Task: estimate the harmonic transition-state theory on rev-vdW-DF2 result for the dissociation of adsorbed CH3CH2I into adsorbed CH3CHI and H on Mo(110) at an EtCp precoverage of 2.3 nm⁻² (1.75 nm² of surface per periodic cell) (remark: this method missed its lab check on clean surfaces' barriers; may be too fast, as any rise to the separated fragments isn't counted; a reactant or product has no intact minimum; further bonds break past the saddle).
Answer: log₁₀ of the forward rate constant kf (s⁻¹) at 200 °C 2.6, log₁₀ of the forward rate constant kf (s⁻¹) at 300 °C 4.2 and log₁₀ of the forward rate constant kf (s⁻¹) at 400 °C 5.4

Q: What does HSE06 (relaxed in HSE06) give for interstitial H in amorphous In-Sn oxide (In:Sn = 9:1) (153-atom sample no. 1, Fermi level at the conduction band minimum, against ½H2) (remark: a learned potential made the glass; not checked against measurements)?
A: The formation energy of the most favorable site in the +1 charge state is -1.73 eV and the E_form at the most stable site (q = -1, hydride only for q = -1) is 1.43 eV.

Q: What does ωB97X-D3(BJ) give for Ga(C2H5)3 + NH2 → Ga(CH3CH)(C2H5)2 + NH3 (abstraction, gas phase)?
A: The Hirshfeld charge q(Ga) in the first product is 0.46 e, the N-H distance (new bond, second product) is 1.01 Å, the Mayer bond order (MBO) of the newly formed N–H bond in the second product is 1.00 and the partial atomic charge of nitrogen in the second product (Hirshfeld method) is -0.33 e.

Task: estimate the r²SCAN+rVV10 on rev-vdW-DF2 geometries result for an ordered monolayer of the phosphonic acid C11H23O3P (R-PO(OH)2 → RPO3H* + ½ H2, R = undec-10-enyl) on pristine Ir(111) (molecular coverage 5.24 nm⁻², 1 per periodic cell) (remark: this kind of calculation missed its lab check; such changes were mostly too negative).
Answer: work function change upon coating -2.29 eV

Q: What does r²SCAN on HSE06 geometries give for a Mg–Cu defect pair (Mg_Zn–Cu_Zn) in wurtzite ZnO (charge +1, spin 1, about C1 symmetry, nucleus: Cu with 4 O at 1.89 to 1.90 Å, part of the defect and with the most spin)?
A: The spin density integrated over the atom's Voronoi cell is 0.903 electrons.

Q: What does r²SCAN give for N diffusion along the Σ11 (113)[1-10] symmetric tilt grain boundary in fcc Ag (remark: this method missed its lab check)?
A: The activation energy for migration of interstitial N along [1-10] is 0.71 eV and the activation energy for migration of interstitial N along [33-2] is 0.87 eV.

Task: estimate the DD-PBE0 on HSE06 geometries result for a N–N defect pair (N_O–N_O) in Hf1 O2 (Pca2_1) (charge -1, spin 1/2, on the O site with 3 Hf at a mean 2.10 Å and the O site with 4 Hf at a mean 2.18 Å, about C1 symmetry, nucleus: N with 4 Hf at 2.08 to 2.17 Å, part of the defect, 2.77 Å from the atom with the most spin) (remark: this charge is never the stable one; the electron may be partly the host's own).
Answer: isotropic ¹⁴N hfcc 8.44 MHz, ¹⁴N dipolar HFCC A_dip (A∥ = A_iso + 2A_dip) 3.52 MHz, quadrupolar coupling constant CQ for nitrogen-14 1.20 MHz and spin density integrated over the atom's Voronoi cell 0.066 electrons

Task: estimate the rev-vdW-DF2 result for the dissociation of adsorbed Si3H8 into adsorbed SiH3SiHSiH3 and H on the Si-terminated C54-TiSi2(111) surface precovered with 3.7 N(CH3)2/nm² (1.36 nm² of surface per periodic cell) (remark: this method missed its lab check on clean surfaces' barriers; the layer rearranges into a higher form than its reference, and a lower one may exist; any barrier to entering the layer is left out).
Answer: transition-state energy relative to the gas-phase reactant 0.16 eV

Q: What does r²SCAN-D4//ωB97X-D3(BJ) give for the gas-phase dissociative electron attachment e⁻ + LaCl3(PMe3) → LaCl3⁻ + PMe3 (remark: not checked against measurements)?
A: The 0 K thermochemical limit for the reaction is -0.24 eV.

Q: What does HSE06 give for a near-interface O interstitial at Al2O3 on GaN(0001) (0.0 Å into the GaN from interface 2, the N face, (000-1), of GaN against Al2O3, bonded to 3 Ga at charge +2, bonded to 3 Al at charge -2) (remark: one site in one model; includes a wider rearrangement of the stack; the defect moves or rebonds away from this site; its depth differs with its charge; this method missed its lab check; includes rebonding)?
A: The 1D configuration coordinate offset ΔQ, charge states +2/0 is 22.3 amu^½ Å.

Task: estimate the RPBE result for Fe (Im-3m) (pure shear stress on the (112) plane in the [11-1] direction) (remark: the same calculation in PBEsol missed its lab check; functionals differ widely for this metal; in PBEsol an instability sets in before the peak).
Answer: ideal shear strength (first maximum of the true stress) 13.6 GPa

Task: estimate the harmonic transition-state theory on r²SCAN+rVV10//rev-vdW-DF2 result for the reaction SiH3N(CH3)2* → SiH2N(CH3)2* + H* on Si-terminated NbSi2(10-12) precovered with 3.9 CH3O per nm² (1.53 nm² cell) (remark: the same calculation in rev-vdW-DF2 missed its lab check on clean surfaces' barriers; an adsorbed state may be short-lived; the layer rearranges into a higher form than its reference, and a lower one may exist; may be too fast, as any rise to the separated fragments isn't counted).
Answer: log₁₀ of the forward rate constant kf (s⁻¹) at 200 °C 13.0, log₁₀ of the forward rate constant kf (s⁻¹) at 300 °C 13.1 and log₁₀ of the forward rate constant kf (s⁻¹) at 400 °C 13.1

Task: estimate the RPBE result for an As dangling bond, one As, one Ga and one In backbond, near the Al2O3/In0.5Ga0.5As(001) interface with As-terminated In0.5Ga0.5As (1.4 Å into the In0.5Ga0.5As from interface 2, the lower As-terminated (001) face of In0.5Ga0.5As against Al2O3, total charge 0, reaction: As-H + H2O → As-OH + H2) (remark: one path at one site in one model; an end point may not be fully relaxed; may include a change elsewhere in the stack; more than one step, with one saddle converged; the path dips below its start; not checked against measurements).
Answer: ΔE‡ (forward) 1.39 eV

Q: What does harmonic transition-state theory on optB88-vdW//rev-vdW-DF2 give for the reaction Ru(chd)(CO)2* → Ru(chd)(CO)* + CO* on Al/Ru-terminated RuAl(110) (chd: 1,3-cyclohexadiene) (remark: the same calculation in rev-vdW-DF2 missed its lab check on barriers; no saddle was found on the path)?
A: The log₁₀ of the forward rate constant kf (s⁻¹) at 200 °C is 11.6, the log₁₀ of the forward rate constant kf (s⁻¹) at 300 °C is 12.0, the log₁₀ of the forward rate constant kf (s⁻¹) at 400 °C is 12.3 and the log10(k_rev/s⁻¹) at 300 °C, per site at unit coverages is 10.1.

Task: estimate the HSE06//r²SCAN+rVV10 result for the reaction Br(g) → Br(surface) on Br/InP(110) with 1.4 Br atoms nm⁻² adsorbed on the originally clean surface (simulation cell with a 1.47 nm² cross-section parallel to the surface) (remark: r2SCAN+rVV10 missed its lab check on metals).
Answer: mean reaction energy between zero coverage and this coverage -2.38 eV

Task: estimate the rev-vdW-DF2 on r²SCAN+rVV10 geometries result for the reaction Si-O + HBr → Si-Br + H-O of one molecule with one Si-O bond in non-crystalline La2Si2O7 (attack on the Si of an SiO4 unit at one 1.66 Å bond chosen for a low saddle point, leaving O shared by 2 Si with a bridging angle of 123°) (remark: the same calculation in r2SCAN+rVV10 missed its lab check on reaction energies; a learned potential made the glass; other bonds change too; the search is unsure in glasses with a metal).
Answer: reaction energy relative to the gas-phase molecule and the pristine glass (negative = exothermic) 0.37 eV

Q: What does r²SCAN+rVV10 give for the reaction Sr-O + NH3 → Sr-NH2 + H-O of one molecule with one Sr-O bond in non-crystalline SrTiO3 (at one 2.79 Å bond picked as typical, with the attacked Sr bonded to 8 O, and the leaving O to 3 Ti and 2 Sr at angles of 75°, 83°, 88° and 161° to the bond) (remark: a learned potential made the glass)?
A: The calculated Eg(Γ) before the molecule arrives is 3.64 eV and the calculated band gap Eg of the simulation cell (Γ point, pre-reactive complex) is 3.52 eV.

Task: estimate the result of a collision-limit estimate on ωB97M-V//PBE0-D3(BJ) for the gas-phase reaction Mo(CO)5(PH3) → Mo(CO)4(PH3) + CO (remark: not checked against measurements).
Answer: log10 of the upper-bound first-order rate constant (s⁻¹) in the high-pressure limit at 200 °C 0.9, log10 of the upper-bound first-order rate constant (s⁻¹) in the high-pressure limit at 300 °C 3.9 and log10 of the upper-bound first-order rate constant (s⁻¹) in the high-pressure limit at 400 °C 6.0

Task: estimate the LDA on r²SCAN+rVV10 geometries result for the Ti/o-Hf0.5Zr0.5O2/Ti stack in short circuit ((001)-oriented Pca2_1 film, (0001)-oriented metal) (single-domain ordered-alloy slab with 8 cation planes, hexagonal close-packed titanium strained to match it, abrupt contacts, P = 0 for cubic fluorite) (remark: the same calculation in r2SCAN+rVV10 missed its lab check; includes any change in the interface's bonding).
Answer: change in electron barrier height on polarisation reversal (pointing away from the electrode minus towards it) 0.45 eV

Q: What does r²SCAN ΔSCF on r²SCAN+rVV10 geometries give for a Ti atom (in C9H21O3Ti; bonded to 3 O, and to N of the surface) of the adsorbed product of the step N-H* + Ti(OiPr)4 → N-Ti(OiPr)3* + iPrOH on TiN(111) with NH adsorbed at 100% of the lattice positions that the next N atoms would occupy (coverage 1.08 × 10¹⁴ cm⁻²) (remark: not checked against measurements; an idealized termination; the product may have lower forms; less sure for a transition metal in a compound)?
A: The core-level Ti 2p3/2 binding-energy shift (relative to Ti bonded to 4 O in gaseous Ti(OiPr)4, after adding the adsorbate-free surface's work function) is -3.75 eV, the initial-state part of the Ti 2p3/2 shift (relative to Ti bonded to 4 O in gaseous Ti(OiPr)4, after adding the adsorbate-free surface's work function) is -0.63 eV and the final-state (screening) part of the Ti 2p3/2 shift (relative to Ti bonded to 4 O in gaseous Ti(OiPr)4, after adding the adsorbate-free surface's work function) is -3.12 eV.

Task: estimate the r²SCAN result for In at the coincidence-site-lattice interface Ru(0001)/β-Si3N4(0001) (substituting at the Ru site of greatest compression, areal density one solute per 1.58 nm², 25:3 cell matching, rotation angle 30°, Si3N4 in-plane strains of 2.6% and 2.6%) (remark: not checked against measurements; an idealized interface, with no sites tried inside the Si3N4).
Answer: energy change on moving the solute from a substitutional site in bulk Ru to the segregation site -0.03 eV

Q: What does HSE06 on r²SCAN geometries give for Ta_i at the core of the undissociated screw dislocation in Si (Fd-3m) (Burgers vector 1/2⟨110⟩, line along ⟨110⟩, core structure: glide set, reconstructed with a double period, one defect per 15.4 Å of line) (remark: not checked against measurements)?
A: The most stable charge state at the dislocation core with the Fermi level at mid-gap is 0.00 e, the equilibrium charge state q in the bulk for EF = E_VBM + Eg/2 is 0.00 e, the charge transition level ε(+1/0) at the dislocation core, relative to the bulk VBM is 0.40 eV, the charge transition level ε(0/-1) at the dislocation core, relative to the bulk VBM is 0.73 eV, the (+2/+1) transition level above the bulk valence band maximum for the defect in bulk material is 0.38 eV and the (+1/0) transition level above the bulk valence band maximum for the defect in bulk material is 0.55 eV.

Task: estimate the HSE06 on r²SCAN geometries result for cubic BN (F-43m) with Ge on 6.25% of the N sites (5.3×10²¹ cm⁻³) (periodic array of neutral dopants, at the undoped r2SCAN lattice, site symmetry -43m, no spin-orbit coupling) (remark: not checked against measurements; another form is close in energy, and other methods may prefer it; its carriers are neither clearly free nor bound; the valence band edge is ill-defined).
Answer: doping-induced valence-band-edge shift ΔEv for the lowest split component (majority spin) -0.794 eV, spectral weight of the lowest level of the split valence band edge (majority spin) 60 %, dopant-induced shift ΔE of the second-lowest sublevel of the majority-spin valence-band edge 2.111 eV and host VBM character of the second-lowest VBM-derived majority-spin level 34 %

Q: What does r²SCAN molecular dynamics give for the indium recoil atom in ordered In0.5Ga0.5As (CuAu-type ordered zincblende, As_4 first-neighbour shell, 144 atoms, T = 0 K, direction about 3° from [001] and 50° to the closest bond, passing 2.0 Å from the As atom 1.7 Å ahead) (remark: not checked against measurements; from the kinematics of one head-on collision with a free atom)?
A: The minimum hydrogen ion kinetic energy to reach the recoil threshold for any stable defect is 522 eV, the minimum helium ion kinetic energy to reach the recoil threshold for any stable defect is 138 eV, the minimum boron ion kinetic energy to reach the recoil threshold for any stable defect is 57.2 eV, the minimum fluorine ion kinetic energy to reach the recoil threshold for any stable defect is 36.9 eV, the minimum argon ion kinetic energy to reach the recoil threshold for any stable defect is 23.5 eV and the minimum arsenic ion kinetic energy to reach the recoil threshold for any stable defect is 18.8 eV.